Formula	Case	Theory	Remark	min. Hf-O bond distance [Å]	Largest bonded Hf–O distance [Å]	Substrate–adsorbate bond distance d(Hf–C) [Å]
bare monoclinic-phase HfO2 (001) substrate	surface Hf atom (bonded to 6 O, and to C of the adsorbate; 1.2 Å below the adsorbate-free surface's top heavy atom) beside intact adsorbed CO, adsorbed at an areal density of 0.95/nm²	r²SCAN+rVV10	the surface is metastable, as it has a lower form; a bond of the surface opens	1.99	2.28	2.23